{"compound": "monoclinic ZrO2", "space_group": "No. 14", "system": "pair made of silicon at the zirconium position and germanium at the zirconium position", "method": "PBE0", "remark": "some electrons of Ge_Zr–Si_Zr(-4) may be the host's own; a level of Ge_Zr–Si_Zr may be missing", "(2-/4-) CTL above the VBM [eV]": 5.67}
{"compound": "LiGdCl4", "space_group": "No. 88", "method": "r²SCAN + SOC", "magnetocrystalline anisotropy constant [MJ/m³]": 0.091, "magnetocrystalline energy [meV per magnetic atom]": 0.078}
{"compound": "DyCrO4", "space_group": "No. 98", "method": "r²SCAN+U", "root-mean-square displacement of dysprosium along the c axis at 298 K [Å]": 0.061, "Dy RMS displacement ⊥ c at 298 K [Å]": 0.071, "root-mean-square displacement of chromium along the c axis at 298 K [Å]": 0.057, "Cr RMS displacement ⊥ c at 298 K [Å]": 0.070, "root-mean-square displacement of oxygen along the c axis at 298 K [Å]": 0.082, "O RMS displacement ⊥ c at 298 K [Å]": 0.100}
{"compound": "I41md NbP(001) on Fd-3m Ge(111)", "method": "r²SCAN+rVV10", "remark": "this method failed a lab check: work of separation", "work of separation [J m⁻²]": 1.55}
{"compound": "Y2PtCu", "space_group": "No. 11", "method": "DFT-r2SCAN", "main component V_zz of the EFG tensor at Pt [×10²¹ V/m²]": -18.9, "asymmetry parameter η of the Pt EFG tensor": 0.41}
{"compound": "PdAu4Zn3", "space_group": "No. 139", "method": "DFT-r2SCAN", "main component V_zz of the EFG tensor at Au [×10²¹ V/m²]": -8.15, "asymmetry parameter η of the Au EFG tensor": 0.17}
{"compound": "Fe2Ni5Ga", "space_group": "No. 69", "method": "r²SCAN + SOC", "magnetocrystalline anisotropy constant [MJ/m³]": 0.57, "magnetocrystalline energy [meV per magnetic atom]": 0.053, "anisotropy field [T]": 1.3, "magnetic hardness parameter κ": 0.76, "upper limit of the energy product [kJ/m³]": 242}
{"compound": "SnO(SeO3)", "space_group": "No. 46", "system": "300 K", "method": "DFT-r2SCAN", "percentage contribution of four-phonon processes to the scattering of heat-carrying phonons": 22, "percentage contribution of tunneling to thermal conductivity": 11}
{"compound": "Ta2O5", "space_group": "No. 8", "system": "tungsten at the tantalum position, crystallographic site 2a located at 0.48, 0, 0.45", "method": "r²SCAN with HSE06 band edges", "zero-phonon energy for hole capture at a centre of charge 0 [eV]": 3.74}
{"compound": "K2NiF4-type Ba2SnO4", "system": "fluorine at the oxygen position, 4e (0, 0, 0.16), under optimal growth conditions for forming this defect", "method": "r²SCAN with HSE06 band edges", "ΔH_f (E_F = E_VBM + E_g/2) [eV]": -0.15}
{"compound": "BaRhAuP", "space_group": "No. 129", "method": "DFT-r2SCAN", "main component V_zz of the EFG tensor at Au [×10²¹ V/m²]": 42.3, "asymmetry parameter η of the Au EFG tensor": 0.00, "modulus of the gold nuclear quadrupole coupling e²Qq/h [MHz]": 559, "Au NQR frequency ν_NQR (highest line) [MHz]": 280}
{"compound": "Sr2CaMg", "space_group": "No. 44", "method": "DFT-r2SCAN", "electronic density of states at the Fermi level N(E_F) [per eV per atom]": 1.11, "bare electronic specific heat coefficient γ [mJ/(mol K²)]": 10.48}
{"compound": "MnNi2Pd8", "space_group": "No. 12", "method": "DFT-r2SCAN", "main component V_zz of the EFG tensor at Mn [×10²¹ V/m²]": -0.72, "asymmetry parameter η of the Mn EFG tensor": 0.69, "modulus of the manganese nuclear quadrupole coupling e²Qq/h [MHz]": 5.77, "Mn NQR frequency ν_NQR (highest line) [MHz]": 1.61, "main component V_zz of the EFG tensor at Ni [×10²¹ V/m²]": 2.68, "asymmetry parameter η of the Ni EFG tensor": 0.81}
{"compound": "Sr6AlMo3O14", "space_group": "No. 5", "method": "r²SCAN+U shifted to the HSE06 gap", "absorption coefficient at 589 nm from direct transitions [per μm]": 7.4}
{"compound": "V2RuIr", "space_group": "No. 63", "method": "DFT-r2SCAN", "main component V_zz of the EFG tensor at Ir [×10²¹ V/m²]": 4.33, "asymmetry parameter η of the Ir EFG tensor": 0.60, "modulus of the iridium nuclear quadrupole coupling e²Qq/h [MHz]": 85.4, "Ir NQR frequency ν_NQR (highest line) [MHz]": 45.2}
{"compound": "NaGdPo2", "space_group": "No. 166", "method": "r²SCAN + SOC", "magnetocrystalline anisotropy constant [MJ/m³]": 0.56, "magnetocrystalline energy [meV per magnetic atom]": 0.48}